Computed values

amorphous In-Ga-Zn oxide (In:Ga:Zn = 1:3:6), Ga atom (bonded to 4 O; 2.52 Å from the defect) at interstitial H (charge +1; as a hydroxyl; nearest metals Ga at 2.4 Å, Ga at 2.5 Å, Zn at 2.6 Å, Zn at 2.7 Å and Ga at 2.9 Å) / LAK on r2SCAN geometries (remark: such values missed their lab check; a learned potential made the glass) / ⁷¹Ga quadrupolar coupling constant C_Q: 18.0 MHz
wurtzite GaN with Mg on 8.33% of the cation sites and Si on 8.33% of the cation sites, (0001) film at +2% biaxial strain, one quasi-random Ga40Mg4Si4N48 cell / r2SCAN+rVV10 (remark: not checked against measurements) / electromechanical coupling coefficient k_t²: 3.5 %
bare tetragonal SrTiO3(001), SrO-ended, ordered monolayer of the amine C8H19N (R-NH2 → RNH2*, R = octyl), areal density 4.95 nm⁻², 3-molecule supercell / rev-vdW-DF2 (remark: not checked against measurements) / reaction energy per molecule relative to the uncoated surface and gas-phase molecules (negative = favorable): -1.32 eV / area-normalised energy of reaction between the uncoated substrate and the vapour (negative when exothermic): -6.5 eV/nm²
ZnO (P63mc), wurtzite structure, under a constant hydrostatic tension of 2 GPa, in shear on (0001) along [1-100], other stresses relaxed, stress and strain counted from the hydrostatic state / DFT-r2SCAN / enthalpy change on shearing to 36.8% strain at constant pressure: 159.9 meV atom⁻¹ / enthalpy change on shearing to 38.5% strain at constant pressure: 169.8 meV atom⁻¹
OH⁻/N(CH₃)₄⁺ attack on the Si–O bond of Si(NH₂)₂(OH)–OSiH₃ (SiON cluster model) in water, associative mechanism, 3 additional explicit waters, preformed etchant complex at 1 mol/L / ωB97M-V/SMD//B3LYP-D4 (remark: this method missed its lab check) / free energy of the pre-reaction complex with respect to the isolated reactants at 25 °C: -2.9 kJ/mol / relative Gibbs energy of TS1 (Si-O formation, 25 °C, separated reactants taken as zero): 44.9 kJ/mol / G(adduct intermediate) − G(separated reactants) at 25 °C: 10.7 kJ/mol / free energy of the second transition state (Si–O bond breaking) relative to the isolated reactants at 25 °C: 36.0 kJ/mol / product-complex free energy at 25 °C, referenced to the free reactants: -5.5 kJ/mol
interstitial O near the interface of amorphous Al2O3 on amorphous InGa3Zn2O8, 1.9 Å into the amorphous InGa3Zn2O8 from interface 1, bonded to 2 Ga + 1 Zn at charge +1, bonded to 1 Ga + 1 In + 1 Zn at charge -2 / HISS (remark: one site in one model; includes a wider rearrangement of the stack; the defect moves or rebonds away from this site; not converged with the cell's size; the same calculation in HSE06 missed its lab check) / (0/-2) charge transition level above the VBM of amorphous InGa₃Zn₂O₈: 2.25 eV
Mo(110)/w-Al₀.₆₇Sc₀.₃₃N(0001)/Mo(110) capacitor in short circuit, 8 cation planes thick, ordered alloy with zigzag chains of the rarer cation, bcc Mo strained to fit the film, single domain, with Si in place of all the outermost cations at its top interface, polarized toward the top interface, at the interface that the polarization points toward / r2SCAN+rVV10 (remark: not checked against measurements; the film reconstructed here) / distance between the film's outermost cation plane and the first electrode plane: 2.22 angstrom / buckling of the first electrode layer: 0.24 angstrom / σ_Bader (electrode half next to the interface): 1.15 e/nm² / mean Bader charge on the outermost nitrogen atoms of the film: -2.24 e / z(outermost N) − z(outermost cations) in the film (z pointing outward): -0.49 angstrom
a 6-atom Sb cluster on Ir(111), lowest form found, unreacted with the surface / RPBE (remark: the same calculation in r2SCAN+rVV10 missed its lab check; a larger cell may hold a lower, longer shape) / island binding energy per atom with respect to well-separated adatoms (> 0 if bound): -0.27 eV / ΔE for detaching one adatom to infinite separation on the surface: -0.73 eV / cluster binding energy per atom with respect to atoms in vacuum (> 0 if bound): 3.71 eV / energy required to break up into separate 4- and 2-atom clusters on the surface: -0.97 eV / energy required to break up into separate 3- and 3-atom clusters on the surface: -1.10 eV
strained Si(001)-2x1:H (+3.0% in-plane, negative for compression), neutral Te atom on Si's site, 2.51 nm² surface cell / r2SCAN+rVV10 (remark: this method missed its lab check) / energy of the atom in the outermost layer relative to the ninth layer: 0.68 eV / segregation energy from the ninth to the second atomic layer, negative if favourable: -0.35 eV / third-layer segregation energy between the dimer rows, referenced to the ninth layer, negative if favourable: -0.08 eV / segregation energy from layer 9 to layer 3 (beneath a dimer row), negative if favorable: 0.00 eV / segregation energy from layer 9 to layer 4 (between dimer rows), negative if favorable: -0.01 eV / segregation energy from the ninth to the fourth atomic layer (under a dimer row), negative if favourable: 0.06 eV
wurtzite GaN, Zn_Ga-Zn_Ga complex, charge -1, spin 1/2, about Cs symmetry, nucleus: Zn with 4 N at 1.99 to 2.06 Å, part of the defect, 2.06 Å from the atom with the most spin, mean of 2 alike / r2SCAN on HSE06 geometries / ⁶⁷Zn quadrupolar coupling constant CQ: 21.2 MHz / site spin magnetisation (Voronoi-cell integration): 0.040 electrons
[Fe(C₂H₄NO₂)(H₂O)₄]⁺(aq) + C₂H₄NO₂⁻(aq) ⇌ [Fe(C₂H₄NO₂)₂(H₂O)₂](aq) + 2 H₂O, ligand, in any protonation state: glycinate / r2SCAN-D4/SMD//B3LYP-D4 with no outer waters (remark: the same calculation in ωB97M-V/SMD missed its lab check; the method's mean absolute error on like measurements is 10.1 log units) / common logarithm of the equilibrium binding constant at 25 °C: 10.0
Mo monomer at a close-packed step on Ag(100) / transition-state theory on PBEsol with r2SCAN+rVV10's prefactor (remark: the same calculation in r2SCAN+rVV10 missed its lab check on barriers; the adatom is metastable, as it's lower once it enters or rearranges the surface) / per-path rate constant for hopping along the foot of the step at 25 °C: 610000 s⁻¹ / per-path rate constant for hopping along the foot of the step at 100 °C: 1.3e+07 s⁻¹ / per-path rate constant for hopping along the foot of the step at 250 °C: 4.2e+08 s⁻¹ / per-path rate constant for hopping along the foot of the step at 400 °C: 2.9e+09 s⁻¹
In-Ga-Zn oxide (amorphous, 4:2:3 metal atomic ratio), O atom (bonded to 3 In; 3.11 Å from the defect) at an O vacancy with one H 2.8 Å away (charge -1; as H on metal; the missing O was bonded to 3 In; the metals nearest to the vacant site are In at 1.9 Å, In at 2.0 Å, In at 2.5 Å, In at 3.1 Å and In at 3.2 Å) / DFT-r2SCAN (remark: such values missed their lab check; a learned potential made the glass; metals trap two of the electrons, and in HSE06 such forms are almost never as stable as charge +1) / oxygen-17 quadrupolar coupling C_Q: 5.43 MHz / EFG asymmetry parameter η: 0.26
tetragonal ordered In₀.₅Al₀.₅P (#115), Ru_Al / DFT-r2SCAN (remark: this charge state isn't settled) / Bader charge of the Ru atom in charge state -1: 0.21 e / Bader charge of the Ru atom in charge state -2: 0.14 e
a-SiO₂ capped with 2.1 trimethylsiloxy and 2.1 OH groups per nm², surface Si atom (bonded to O and 2 C, and to O of the adsorbate; 1.7 Å below the adsorbate-free surface's top heavy atom) beside reacted butanal (turned into C5H11O (with CH3 from the slab, on Si)), coverage 0.69 × 10¹⁴ cm⁻² / r2SCAN ΔSCF on r2SCAN+rVV10 geometries (remark: its lab check passed, but had no case like this; one small patch, and a learned potential made the glass; the surface is metastable, as it has a lower form; other products may be lower) / EB(Si 2p3/2) (adsorbate-free surface E_vac = 0, calibrated to one experimental line): 106.19 eV / silicon 2p3/2 core-electron binding energy shift (ΔCEBE) from the same level in the substrate: -2.19 eV / initial-state contribution to the Si 2p3/2 core-level shift relative to the substrate peak: -1.93 eV / final-state (screening) contribution to the Si 2p3/2 binding energy shift from the substrate line: -0.26 eV
a-InGaO (In:Ga = 1:1), In atom (bonded to 6 O; to 5 O without the defect; 3.90 Å from the defect) at an O vacancy with one H 3.3 Å away (charge -1; as H on metal; the missing O was bonded to 1 In and 2 Ga; the metals nearest to the vacant site are In at 1.5 Å, Ga at 1.7 Å, Ga at 2.7 Å, Ga at 3.5 Å and In at 3.7 Å) / LAK on r2SCAN geometries (remark: such values missed their lab check, which had only other elements; a learned potential made the glass; metals trap two of the electrons, and in HSE06 such forms are almost never as stable as charge +1) / quadrupole coupling constant C_Q of ¹¹⁵In: 239 MHz
amorphous In-Ga-Zn oxide (In:Ga:Zn = 4:1:1), O atom (bonded to 3 In and 1 Zn; 3.54 Å from the defect) at interstitial H (charge +1; as a hydroxyl; nearest metals In at 2.6 Å, In at 2.7 Å, In at 2.7 Å, In at 3.0 Å and In at 3.1 Å) / DFT-r2SCAN (remark: not checked against measurements; a learned potential made the glass; without the cell's charged background, about 0.2 eV higher per unit of positive charge; with the core hole its sign may differ) / O 1s binding energy shift without final-state effects, relative to the O average in the defect-free film: 0.00 eV / initial-state ΔBE(O 1s) vs. the same atom without the defect: 0.21 eV
a-GaZnO (Ga:Zn = 2:1), O atom (neighbours Ga at 1.83 Å (which has 4 O), Ga at 1.86 Å (3 O), Zn at 2.09 Å (5 O); 3.73 Å from the defect) at an O vacancy holding one H (charge 0; as H on metal; the missing O was bonded to 2 Ga and 1 Zn; nearest metals Ga at 1.8 Å, Ga at 2.0 Å, Zn at 2.4 Å, Ga at 3.6 Å and Ga at 3.6 Å) / LAK on r2SCAN geometries (remark: not checked against measurements; a learned potential made the glass; it may ionize in a larger cell; this form is never the stable one in HSE06) / isotropic hyperfine interaction constant of the ¹⁷O nucleus: -83.0 MHz / ¹⁷O hyperfine principal value (smallest in magnitude): -71.0 MHz / ¹⁷O HFC tensor principal value of intermediate magnitude: -72.0 MHz / largest-magnitude principal value of the ¹⁷O hyperfine tensor: -106 MHz
monoclinic HfO2 (P21/c), Ba on Hf's site next to Ti on Hf's site, in its lowest form at each charge / DD-r2SCAN (remark: not checked against measurements) / transition level ε(-2/-3) measured from the VBM: 4.87 eV / rate of change with pressure of ET − EV for the (-2/-3) level: 22 meV/GPa / d(EC − ET)/dp, -2/-3 level: -14 meV/GPa
alpha-Al₂O₃, Si_Al-Cl_O complex, charge +1, spin 1/2, about C1 symmetry, nucleus: O with 3 Al at 1.81 to 1.92 Å, 2.46 Å from the atom with the most spin / r2SCAN on HSE06 geometries (remark: this charge is never the stable one; in a test radical the isotropic part was over 25% off the all-electron value) / a_iso(¹⁷O): -51.2 MHz / ¹⁷O anisotropic HFCC A_aniso (A∥ = A_iso + 2A_aniso): -8.10 MHz
C-type Dy₂O₃, Coᵢ, growth conditions chosen to minimise the dopant's formation energy, Co chemical potential 0 eV referenced to the element / r2SCAN with HSE06 band edges (remark: a lower state may be missing; an unsure finite-size correction; the guest's 4f shell is frozen; not checked against measurements) / defect formation energy ΔHD,q (q = +4, EF = EV): -4.77 eV
rutile O₂Ti (#136), Pt_Ti, net spin moment: 0 μB for charge 0, 1 μB for charge -1 / HISS (remark: depends on the cell's size) / offset ΔQ of the potential energy curve minima for charge states 0 and -1: 1.25 amu^½ Å / largest single-atom relaxation between charge states 0 and -1: 0.15 angstrom
4H-CSi (#186), Ti_Si-Cl_C complex, 4H polytype, charge +1, spin 1, on the quasi-cubic site of C and the quasi-cubic site of Si, about Cs symmetry, nucleus: Ti with 4 C at 1.96 to 2.38 Å, 1 Cl at 2.41 Å and 1 Si at 2.63 Å, part of the defect and with the most spin / DFT-HSE06 (remark: transition-metal guests' couplings missed their lab check; the ground state is unsure; much of the isotropic part may be the PAW potential's error; the orbital term is left out, and may be large) / principal titanium-47 hyperfine parameter closest to zero: 11.9 MHz / intermediate-magnitude principal value of the ⁴⁷Ti hyperfine tensor: 12.0 MHz / ⁴⁷Ti principal hyperfine coupling constant (largest in magnitude): 30.6 MHz / a_iso^core(⁴⁷Ti): 22.2 MHz
orthorhombic (Pca2_1) Hf₀.₅Zr₀.₅O₂(001) ferroelectric capacitor with W(110) electrodes at zero bias, 8 cation planes thick, ordered alloy, bcc W strained to fit the film, abrupt single-domain model, polarization relative to cubic fluorite, Ta replacing the metal in the top electrode's first plane / RPBE on r2SCAN+rVV10 geometries (remark: not checked against measurements; such voltages were far off in lab checks, mostly with the wrong sign) / Vbi at D = 0 (top electron barrier minus bottom): -0.33 V
TiSi₂(001) (Strukturbericht C54, clean surface), C atom (in C3H8N; bonded to 2 H, N and C) of reacted Ti(NEtMe)4 (split into C9H24N3Ti (on Si and Ti) and C3H8N (on Ti)), coverage 0.64 × 10¹⁴ cm⁻² / r2SCAN+rVV10 (remark: the thin slab distorts; the surface is metastable, as it has a lower form; other products may be lower) / minimum bond distance r_min(C–H): 1.09 angstrom / C-H bond length (max): 1.10 angstrom / r(C-N): 1.46 angstrom / C–C bond length: 1.53 angstrom / height h above the top non-H atom of the adsorbate-free slab: 3.0 angstrom
lone fluorine adatom on monolayer MoSe₂ / DFT-PBEsol (remark: not checked against measurements) / adsorption energy relative to the free atom (negative = bound): -2.078 eV
interstitial oxygen in amorphous indium zinc oxide (In:Zn = 1:3), at a site where it rests at charge 0 as a peroxide ion, with O bonded to Zn at 1.94 Å, Zn at 2.08 Å, Zn at 2.15 Å, and O bonded to Zn at 1.99 Å, Zn at 2.14 Å, Zn at 2.29 Å, Fermi level at the conduction band minimum, against ½O2 / HSE06 (relaxed in HSE06) (remark: a learned potential made the glass; not checked against measurements, and a related check on crystals missed; one site in one model; includes a lasting rearrangement of the glass) / formation energy in charge state -2: -0.36 eV
In-Ga-Zn oxide (amorphous, 1:4:1 metal atomic ratio), Ga atom (bonded to 4 O at 1.83 to 1.87 Å) (the 3rd highest in coupling of 3 such), pristine, quenched model 6 / DFT-r2SCAN (remark: such values missed their lab check; a learned potential made the glass) / ⁷¹Ga quadrupolar coupling constant C_Q: -18.5 MHz / EFG asymmetry parameter η: 0.72
a-InZnO (In:Zn = 1:1), In atom (bonded to 6 O; 3.83 Å from the defect) at an O vacancy with one H 2.3 Å away (charge -1; as H on metal; the missing O was bonded to 1 In and 3 Zn; the metals nearest to the vacant site are In at 1.5 Å, Zn at 1.7 Å, Zn at 1.9 Å, Zn at 2.4 Å and Zn at 3.4 Å) / HSE06 on r2SCAN geometries (remark: such values missed their lab check, which had only other elements; a learned potential made the glass; it may ionize in a larger cell; metals trap two of the electrons, and in HSE06 such forms are almost never as stable as charge +1) / quadrupole coupling constant C_Q of ¹¹⁵In: 204 MHz
gallium vacancy near the heterointerface of pseudomorphic In₀.₅Ga₀.₅As grown on InP(001), depth 2.3 Å in In₀.₅Ga₀.₅As from interface 1, 4 As nearest neighbours / DFT-HSE06 (remark: one site in one model; one charge is only metastable; the defect moves or rebonds away from this site; not converged with the cell's size; this method missed its lab check) / thermodynamic charge transition level ε(0/-1) referenced to the InP valence band maximum: 1.19 eV / Ec − E(0/-1), InP: 0.13 eV
bare AlN(10-10), Si atom (in C5H16NSi2; bonded to N and 2 C, and to N of the surface) of reacted SiMe3(NHSiMe3) (split into C5H16NSi2 (on Al and N) and CH3 (on Al)), coverage 0.59 per nm² / PBEsol ΔSCF on r2SCAN+rVV10 geometries (remark: not checked against measurements; other products may be lower) / Si 2p3/2 XPS binding-energy shift relative to Si bonded to N and 3 C in SiMe3(NHSiMe3) vapour: 0.33 eV
an O vacancy near the interface of SiO2 on the polar faces of Al0.25Ga0.75N, 1.4 Å into the amorphous SiO2 from interface 1, the metal face, (0001), of Al0.25Ga0.75N against SiO2, at a site bonded to 1 Ga + 2 Si, Fermi level at the VBM of Al0.25Ga0.75N, against O2 molecules / HISS (remark: one site in one model; includes a wider rearrangement of the stack; not checked against measurements) / defect formation energy in charge state -1: 9.43 eV / defect formation energy in charge state -2: 12.95 eV